Calculated properties

Calculations on a (102)-oriented surface of defect chalcopyrite ZnAl2Te4 with r2SCAN+rVV10 yield a semilocal ionisation potential IP = E_vac − EV of 5.65 eV and an electron affinity χ from a semilocal functional of 3.75 eV.
With r2SCAN+rVV10, we obtain for a (001)-oriented surface of ThNBr (space group No. 129) a semilocal ionisation potential IP = E_vac − EV of 6.23 eV and an electron affinity χ from a semilocal functional of 3.34 eV.
Calculations on a (001)-oriented surface of CdAlBr3Cl (space group No. 2) with r2SCAN+rVV10 yield a semilocal ionisation potential IP = E_vac − EV of 6.37 eV and an electron affinity χ from a semilocal functional of 3.23 eV.
With r2SCAN+rVV10, we obtain for the (001) surface of TlNdTe4 (space group P4/nbm) (against: water) (remark: 4f levels left out) a semilocal ionisation potential IP = E_vac − EV of 3.64 eV and an electron affinity χ from a semilocal functional of 3.34 eV.
With r2SCAN+rVV10, we obtain for a (010)-oriented surface of PbZr3Si4O16 (space group No. 8) a semilocal ionisation potential IP = E_vac − EV of 8.15 eV and an electron affinity χ from a semilocal functional of 5.68 eV.
With r2SCAN+rVV10, we obtain for a (100)-oriented surface of TlBiCl6 (space group No. 12) a semilocal ionisation potential IP = E_vac − EV of 7.80 eV and an electron affinity χ from a semilocal functional of 5.97 eV.
With r2SCAN+rVV10, we obtain for the (001) surface of TlZnGaS4 (space group I-4) a semilocal ionisation potential IP = E_vac − EV of 5.28 eV and an electron affinity χ from a semilocal functional of 3.78 eV.
Calculations on the (100) surface of defect chalcopyrite HgAl2Se4 (space group I-4) with r2SCAN+rVV10 yield a semilocal ionisation potential IP = E_vac − EV of 6.80 eV and an electron affinity χ from a semilocal functional of 4.74 eV.